Simulation summary

Within r2SCAN+rVV10, AlSi₂O₅F (space group P1̄) is found to have a ρ of 2.96 g/cm³, an E_hull (compound itself excluded from the hull) of 28 meV/atom and a cohesive energy of 6.39 eV per atom.

Ba₃Y₂MoO₉ (space group Immm) was studied in r2SCAN, where its ρ equals 5.92 g/cm³, its E_hull (compound itself excluded from the hull) equals 22 meV/atom and its cohesive energy equals 6.21 eV per atom.

Within r2SCAN, ZrIr₂Zn (space group C2/m) is found to have a ρ of 14.41 g/cm³, a cohesive energy of 6.06 eV per atom and a density of states at the Fermi level of 0.32 per eV per atom.

Experiment gives CoGe (Ni3Sn4 type, C2/m) a density of 8.24 g/cm³ (pycnometric). cobalt monogermanide (space group P6₃/mcm) (without spin polarization) was studied in r2SCAN, where its ρ equals 8.10 g/cm³, its cohesive energy equals 4.37 eV per atom and its density of states at the Fermi level equals 0.342 per eV per atom.

Zr₃Ge₂O₁₀ (space group I4₁/a) was studied in r2SCAN, where its ρ equals 5.97 g/cm³, its E_hull (compound itself excluded from the hull) equals 9 meV/atom and its cohesive energy equals 6.53 eV per atom.

Within r2SCAN, Mg₂S₂Cl₃ (space group P1̄) is found to have a ρ of 1.95 g/cm³, an E_hull (compound itself excluded from the hull) of 77 meV/atom and a cohesive energy of 3.44 eV per atom.

CaMg₂B₁₄C₆N₈ (space group P3̄) was studied in r2SCAN, where its ρ equals 2.35 g/cm³ and its cohesive energy equals 6.37 eV per atom.

Within r2SCAN+rVV10, CsBaMgF₅ (space group P4/nmm) is found to have a ρ of 5.06 g/cm³, an E_hull (compound itself excluded from the hull) of 3 meV/atom and a cohesive energy of 4.96 eV per atom.